strontium copper gold arsenide (Sr4CuAuAs2) (space group No. 123), ordering with P4/mmm symmetry, 67% of pairs unlike by GGA-PBEsol => total energy minus that of the P4/mmm configuration in which 100% of pairs are unlike 71.05 meV atom⁻¹